compound	symmetry	case	functional	remark	result
WMn2Sn	Fm-3m, cubic	under biaxial strain of +3.6% in the (001) plane	LDA	-	mean Fermi velocity 2.222 10⁵ m/s
Li3Pd	I4/mmm, tetragonal	-	r²SCAN	doubtful	mean Fermi velocity 7.543 10⁵ m/s
Ni2SeS	P-6m2, hexagonal	[1-100]–[0001] shear strain: +5.4%	RPBE	-	mean Fermi velocity 3.507 10⁵ m/s; energy relative to the unstrained cell -0.266 meV/atom; shear stress -0.099 GPa
HfZrN2	P-6m2, hexagonal	at the lattice parameters of HfTiN2	PBEsol	doubtful	mean Fermi velocity 5.284 10⁵ m/s
L12 LuAl3	-	-	MS2	doubtful	mean Fermi velocity 7.730 10⁵ m/s
B2 CuZr	-	-	LDA+SOC	-	mean Fermi velocity 3.012 10⁵ m/s
AuSn3	Fm-3m, cubic	-	PBEsol	doubtful	mean Fermi velocity 9.984 10⁵ m/s
L12 PtNi3	Pm-3m, cubic	at a pressure of 2 GPa	PBE	doubtful	mean Fermi velocity 2.286 10⁵ m/s
CoAgZn2	P4/mmm, tetragonal	-	WC	-	mean Fermi velocity 4.745 10⁵ m/s
bcc W	-	-	rSCAN	-	mean Fermi velocity 8.371 10⁵ m/s
CPb3	P-4m2, tetragonal	-	SCAN	doubtful	mean Fermi velocity 5.899 10⁵ m/s
Zr2CSi	Pmm2, orthorhombic	-	LDA	-	mean Fermi velocity 2.585 10⁵ m/s
LaIn3	Pm-3m, cubic	-	WC	doubtful	mean Fermi velocity 5.842 10⁵ m/s
L12 NiPt3	-	-	r²SCAN	doubtful	mean Fermi velocity 3.227 10⁵ m/s
AgIn	P3m1, trigonal	ε_[0001] = -0.8%, uniaxial	PBEsol	-	mean Fermi velocity 9.443 10⁵ m/s; energy relative to the unstrained cell 0.411 meV/atom; uniaxial stress, positive in tension -0.789 GPa
bcc Mg	-	-	WC	doubtful	mean Fermi velocity 10.99 10⁵ m/s